compound	symmetry	functional	result
CuPd₂F₁₁	Ibam	r2SCAN+rVV10	resistivity times mean free path along worst axis 137 ×10⁻¹⁶ Ω m²; spin polarisation of current 99 %
Ta₂IrAu	P4/mmm	r²SCAN	resistivity times mean free path along worst axis 15.5 ×10⁻¹⁶ Ω m²